At the r²SCAN+D3(BJ)-ATM level, Cd₃In₃P₃SeS₂ (Cm) (remark: doubtful) shows an ε(0) of 11.0. At the PET-OMAD-S (machine-learned potential) level, RbCa₂Cl₅ (Immm) shows a volume per atom of 26.3 Å3/atom. At the EV93 level, RbKTe (P4/nmm) shows a computed lowest direct band-gap energy E_dir of 2.478 eV. According to r²SCAN, Sr2V2O7 (C2/m) has a hole effective mass (harmonic mean over directions) of 2.932 m_e. According to TASK, LaTaN₂O (Fmm2) has a hole effective mass (harmonic mean over directions) of 1.739 m_e. At the PET-OMat-S (machine-learned potential) level, Hf3ZrSn2 (P-4m2) shows a lowest zone-centre optic mode frequency (negative when imaginary) of 54.86 cm^-1. According to LAK, TiCu₂Al (F4̄3m) has a density of electronic states g(E) within roughly 0.2 eV on either side of the Fermi level of 0.539 states/eV per atom and a Fermi velocity averaged over the Fermi surface of 3.639 10⁵ m/s. According to r²SCAN, ordered Mg₀.₈Cd₀.₂S (R3m) (remark: without LO-TO splitting) has a highest phonon wavenumber at q = 0 (without LO–TO splitting) of 410 cm^-1. At the GGA-PBEsol level, La₃TaO₇ (Cmcm) (constrained to the Y₃TaO₇ lattice) (remark: without LO-TO splitting) shows a highest phonon wavenumber at q = 0 (without LO–TO splitting) of 934 cm^-1. According to PBE0-1/3+SOC, BiTeF (P6₃mc) (biaxial ε∥ = +1%, (0001) plane) has a computed lowest direct band-gap energy E_dir of 2.297 eV, a strain energy per atom of 1.406 meV per atom and a mean in-plane stress (negative in compression) of 0.771 GPa. At the r²SCAN+D4 level, Te₄As₃PI₄ (P3m1) shows a computed electronic band gap of 1.10 eV. According to r²SCAN+D3(BJ), Bi₄Sb₂S₃ (P3̄m1) (biaxial ε∥ = +2.25%, (0001) plane) has a volume per atom of 28.9 Å3/atom. At the MS1 level, Nb2TiSiC4 (P3m1) (+0.8% uniaxial strain along [11-20]) shows a volume per atom of 13.0 Å3/atom. According to EAM (force field), Pd₂Cu₃ (C2/m) has a bulk modulus B of 139 GPa. According to GGA-PBEsol, Pd₃In (Pm3̄m) has a c44 of 77.31 GPa, a ν_VRH of 0.371, a polycrystalline longitudinal sound velocity of 4.549 km s⁻¹, a polycrystalline shear wave velocity of 2.058 km s⁻¹ and a Debye temperature (elastic) of 276.2 K. According to GGA-PBEsol, LaScGa2 (P4/mmm) (+0.5% uniaxial strain along [001]) has a lowest zone-centre optic mode frequency (negative when imaginary) of 88.75 cm^-1. According to r²SCAN, HgGa₂S₂Se₂ (C2) (shear strain of +1.5% between the [100] and [010] directions) (remark: without LO-TO splitting) has a highest phonon wavenumber at q = 0 (without LO–TO splitting) of 347 cm^-1. According to GGA-PBEsol, ZnIn₂SnO₆ (R3̄) has a volume per atom of 12.4 Å3/atom. According to PET-OMat-S (machine-learned potential), M'-gadolinium tantalate (shear strain of +1.5% between the [010] and [100] directions) has a lowest zone-centre optic mode frequency (negative when imaginary) of 96.83 cm^-1. At the optB88-vdW level, HfAuCu₄ (F4̄3m) (biaxial ε∥ = -1%, (001) plane) shows a density of electronic states g(E) within roughly 0.2 eV on either side of the Fermi level of 0.505 states/eV per atom. At the rVV10 level, galena (lead sulfide) (Fm3̄m) shows a computed electronic band gap of 0.44 eV. When it is measured, the band gap is 0.4 eV (bulk). According to HSE, La₃SnO (Pm3̄m) has a computed electronic band gap of 0.00 eV. According to HSE, In₃AlP₂As₂ (R3m) (constrained to the Ga₃AlP₂As₂ lattice) has a computed electronic band gap of 1.56 eV. According to GGA-PBEsol, V₂WC₂ (R3m) has a lowest zone-centre optic mode frequency (negative when imaginary) of 123.7 cm^-1, a phonon resistivity ρph perpendicular to c at T = 300 K of 31.89 micro-ohm cm, a c-axis electron-phonon resistivity at 300 K of 22.62 micro-ohm cm, an electron-phonon coupling strength λ of 0.767 and an electron mean free path (EMFP) at 300 K of 2.861 nm.